Si2GeSn (P3m1); PW91 (remark: without LO-TO splitting); highest-frequency Γ mode without LO–TO splitting 368 cm⁻¹
ordered Sn0.25Ge0.75 (P3m1, trigonal); DFT-PBEsol; a-axis length 4.154 Å; c lattice constant 6.875 Å; mass per unit volume 5.440 g/cm³; avg. NN distance r_NN 2.514 Å; shortest bond length from Sn to its first coordination sphere 2.590 Å; distance from tin to the furthest atom in its first coordination sphere 2.651 Å